First-principles data

Calculations on an O atom (bonded to 4 In at 2.16 to 2.43 Å) in amorphous oxide of In and Zn in the atomic ratio 5:1 (pristine, quenched model 4) with HSE06 on r2SCAN geometries (remark: such values missed their lab check; a learned potential made the glass) yield a ¹⁷O quadrupolar coupling constant C_Q of 2.34 MHz.
With r²SCAN, we obtain for interstitial O near the interface of SiO2 on 4H-SiC(11-20) (0.4 Å into the amorphous SiO2 from interface 2, bonded to 1 C + 2 Si at charge 0, bonded to 2 Si at charge -2) (remark: one site in one model; its rebonding leaves an atom further out short of a bond; its depth differs with its charge; the same calculation in HSE06 missed its lab check) a 0/-1 trap level above the valence band edge of 4H-SiC of 1.20 eV and a -1/-2 trap level above the valence band edge of 4H-SiC of 1.59 eV.
With r²SCAN, we obtain for an In atom (bonded to 6 O; 3.83 Å from the defect) at an O vacancy (charge +2; the missing O was bonded to 1 In and 3 Zn; nearest metals Zn at 1.9 Å, Zn at 2.3 Å, Zn at 2.4 Å, In at 2.5 Å and In at 3.3 Å) in amorphous oxide of In and Zn in the atomic ratio 2:1 (remark: such values missed their lab check, which had only other elements; a learned potential made the glass; the sign means little, as η is near 1) a quadrupole coupling constant C_Q of ¹¹⁵In of -291 MHz and an asymmetry parameter of the nuclear quadrupole interaction of 0.91.
With HISS + one-dimensional multiphonon theory with HSE06 coupling, we obtain for tin at the magnesium position (Sn<sub>Mg</sub>) in rock salt MgO (overall spin moment 0 μB when the defect charge is +2, 1 μB when it is +1) (remark: one charge is never the lowest (negative U); from an extrapolated curve; near or past the s-wave limit, so it only shows fast capture; such values missed their lab check badly, and real capture can be far faster) a direct multiphonon-emission cross section for conduction-band electron capture at 300 K, q = +2 of 2.2e-12 cm².